First-principles data

BaSr2W2O9 in R3m was studied in PBEsol, where its direction-averaged optical dielectric constant equals 4.921, its directionally averaged long-wavelength refractive index equals 2.218 and its linear birefringence (e-ray index minus o-ray index) equals -0.131.

Within PBEsol, Ti₃SnO₈ in Immm is found to have a direction-averaged optical dielectric constant of 6.817 and a directionally averaged long-wavelength refractive index of 2.611.